First-principles data

According to DFT-HSE06, interstitial H in a stack of amorphous SiO2 between Ru(0001) electrodes with 1.1 more O per nm² (1.1 Å from the electrode's outer plane at interface 1, 10.5×10¹³ per cm²) (remark: one site in one model; run without spin) has an electron transfer to the electrode from the defect (QTAIM/Bader), number of electrons of -0.27 and a net atomic charge of H from Bader analysis of -0.27 e.